Simulation summary

* SBr4 (space group Pmmn, #59): r²SCAN+rVV10 density 3.78 g/cm³, energy above competing phases 68 meV/atom, cohesive energy 1.78 eV/atom
* thallium bismuth selenide (TlBiSe2) (space group R-3m, #166): r²SCAN with spin-orbit coupling inversion energy by r2SCAN (negative if inverted) -0.05 eV
* lithium iodide (LiI) (space group P63mc, #186): r²SCAN, static, by perturbation theory static d for like polarisations in the best direction 0.16 pm/V, powder's static d 0.13 pm/V
* LaHgO2F (space group Pnma, #62): r²SCAN energy of formation -2.6 eV per atom
* barium lanthanum platinum germanide (BaLaPt4Ge4) (space group Pm, #6): r²SCAN energy of formation -0.9 eV per atom
* palladium lead arsenide (Pd4PbAs3) (space group Imm2, #44): r²SCAN density 9.68 g/cm³, energy above competing phases 18 meV/atom, cohesive energy 3.82 eV/atom, states at Fermi level 0.39 per eV per atom
* chalcopyrite CuBSe2: r²SCAN+rVV10 hole mass in the heaviest direction 0.65 mₑ, holes' distance to the next band at their edge 0.29 eV, electrons' least distance to the next band, among the states near their edge 0.70 eV, holes' least distance to the next band, among the states near their edge 0.23 eV, distance from the electrons' edge to the other spin's 0.00 eV, distance from the holes' edge to the other spin's 0.00 eV
* PtSnO4 (space group P2/m): HSE calculated least direct gap 1.54 eV
* indium chromium selenide (InCr3Se6) (space group R-3, #148): r²SCAN, averaged at 300 K mean hole mass 0.67 mₑ
* Sr(OH)F (space group Pmn21, #31): r²SCAN, of the electrons alone, at long wavelengths refractive index 1.514, birefringence 0.025
* RbIF2 (space group C2/m): r²SCAN+rVV10 volume 25 Å³ per atom
* hafnium bromide (HfBr3) (space group P63/mcm, #193): rev-vdW-DF2 volume 30 Å³ per atom
* chromium titanium oxide (CrTiO3) (space group Pna21, #33): r²SCAN+U calculated least direct gap 1.37 eV
* potassium titanium oxide (K2Ti2O5) (space group C2/m, #12): r²SCAN with independent particles and HSE06's gap, where absorption reaches 1 per μm photon energy at which absorption reaches 1 per μm 5.10 eV
* potassium thallium aluminum telluride (KTlAl2Te4) (space group I-4, #82): QSGW with the vertex band gap by QSGW with the vertex 3.29 eV, least direct gap by QSGW with the vertex 3.44 eV
* scandium molybdenum boride (ScMo2B4) (space group Immm, #71): GGA-PBEsol volume 10 Å³ per atom